DFT results

Within r2SCAN+rVV10, the reaction O-H* + Cu(dmap)2 → O-Cu(dmap)* + Hdmap (Cu(dmap)2 = bis(1-dimethylamino-2-propoxo)copper) on model SiOCH: methylated a-SiO2, 2.8 Si-CH3 nm⁻², 1.4 OH nm⁻² (supercell area of 1.45 nm²) (remark: one patch of a glass that a learned potential made; the slab may have a lower form) is found to have a dTS(H–O) of the bond formed in the reaction of 1.00 Å, a dTS(Cu–O) of the bond formed in the reaction of 2.12 Å, an O–H separation at the saddle point for the bond that breaks of 1.60 Å, a Cu–O separation at the saddle point for the bond that breaks of 2.39 Å, a Cu–N separation at the saddle point for the bond that breaks of 2.06 Å and a TS imaginary frequency (lower bound) of 68 1/cm.